At the AM05 level, a Cr_Ti center in Heusler AlCu₂Ti (1 in every 8 substituted) (remark: doubtful: it includes the strain energy of another functional's geometry) shows a substitution energy E_sub of 1.71 eV.

At the MS0 level, SnHf₂Ca₃N₆ (C2/m) shows an E_form of -1.23 eV per atom.

According to MEAM (force field), MnFe2Ni (I4/mmm) has an elastic modulus C44 of 71.91 GPa, a ν_VRH of 0.363, an isotropic aggregate VP of 5.276 km/s, a polycrystalline transverse sound velocity of 2.448 km/s and a θD^el of 360.4 K.

According to GGA-PBEsol, Al₂GaPSb₂ (P1) has a calculated energy gap between occupied and unoccupied states of 0.111 eV.